Simulation summary

OH-terminated amorphous SiO2 (4.1 OH nm⁻²), reaction O-[C10H23Si]* + HfCp(NMe2)3 → O-Hf(C5H5)(NMe2)2* + [C10H23Si]NMe2 (HfCp(NMe2)3 = (cyclopentadienyl)tris(dimethylamido)hafnium) at a full inhibitor layer of (dimethylamino)dimethyl(octyl)silane (bound by SiMe2(nOct)(NMe2) + H* → SiC10H23* + C2H7N; 2.8 per nm²), less one molecule per cell,, 1.45 nm² supercell, gas pressure 10 Pa
functional: transition-state theory on optB88-vdW//r2SCAN+rVV10
remark: not checked against measurements; one patch of a glass that a learned potential made; the reference layer relaxed to a lower form; the slab has a lower form; with estimated vibrations
log10 of the net turnover frequency in s⁻¹ at 150 °C, neglecting competing reactions: -27.7
log10 of the net turnover frequency in s⁻¹ at 250 °C, neglecting competing reactions: -23.5
log10 of the net turnover frequency in s⁻¹ at 350 °C, neglecting competing reactions: -20.7

clean (100) surface of TiN, reaction MoO2Cl2 → MoO2Cl* + Cl* at a full inhibitor layer of 1,3-diisopropylimidazol-2-ylidene (bound by IiPr → C9H15N2* + ½ H2; 1.7 per nm²), 1.78 nm² supercell, gas pressure 10 Pa
functional: transition-state theory on r2SCAN+rVV10
remark: not checked against measurements; from a constrained structure, not a true saddle; its electronic state is in doubt; the product can fall back, so it assumes a further step that takes 1 s; with estimated vibrations
log10 of the net turnover frequency in s⁻¹ at 250 °C, neglecting competing reactions: -2.4
log10 of the net turnover frequency in s⁻¹ at 400 °C, neglecting competing reactions: -1.6
log10 of the net turnover frequency in s⁻¹ at 550 °C, neglecting competing reactions: -1.1

W (110), bare, reaction [C8H17O3P]H* + Hf(NMe2)4 → [C8H17O3P]Hf(NMe2)3* + HNMe2 (Hf(NMe2)4 = tetrakis(dimethylamido)hafnium) at a full inhibitor layer of octylphosphonic acid (bound by OctPO3H2 → PC8H18O3* + ½ H2; 5.4 per nm²), less one molecule per cell,, 1.48 nm² supercell, gas pressure 10 Pa
functional: transition-state theory on r2SCAN+rVV10
remark: not checked against measurements; from a constrained structure, not a true saddle; the final products' energy is unknown; the reference layer relaxed to a lower form; with estimated vibrations
log10 of the net turnover frequency in s⁻¹ at 150 °C, neglecting competing reactions: -66.1
log10 of the net turnover frequency in s⁻¹ at 250 °C, neglecting competing reactions: -54.8
log10 of the net turnover frequency in s⁻¹ at 350 °C, neglecting competing reactions: -47.0

amorphous HfO2 surface with an OH density of 6.7 nm⁻² and chemisorbed O-Ru(C6H6)(chd·H)* formed when Ru(C6H6)(chd) reacts at O-H* with H transferred to the chd ligand, reaction Ru(C6H6)(chd·H)* + H2 → Ru(chd·H)(H2)* + C6H6 (with the co-reactant's H-H bond parted), 1.19 nm² supercell, gas pressure 10 Pa
functional: transition-state theory on rev-vdW-DF2//r2SCAN+rVV10
remark: not checked against measurements; a lower path may exist; a structure isn't fully relaxed; one patch of a glass that a learned potential made; the saddle may be that of another motion; with estimated vibrations
log10 of the net turnover frequency in s⁻¹ at 150 °C, neglecting competing reactions: -12.8
log10 of the net turnover frequency in s⁻¹ at 250 °C, neglecting competing reactions: -9.7
log10 of the net turnover frequency in s⁻¹ at 350 °C, neglecting competing reactions: -7.6
log10 of the net turnover frequency in s⁻¹ at 450 °C, neglecting competing reactions: -6.1